- uncovered (111) face of iridium, band of the rock of CH2 bonded to C and Ir (mixed with the rock of CH3 bonded to C; one mode per cell) at the reacting site before the step Et* + H* → C2H6 (earlier: C2H6 dissociates at a bond to H), 1.0 nm² cell: rev-vdW-DF2 (remark: such values missed their lab check in r2SCAN+rVV10) harmonic wavenumber 650 cm-1
- 4H-SiC (space group P63mc, hexagonal), complex formed by a sulfur dopant on a carbon site and antisite silicon on the carbon sublattice, 4H polytype, charge 0, C1 symmetry, local vibrational mode: the highest of 3, in a phonon gap: HSE06 at r²SCAN's lattice (remark: its lab check passed, but had no case like this) harmonic wavenumber 687 cm-1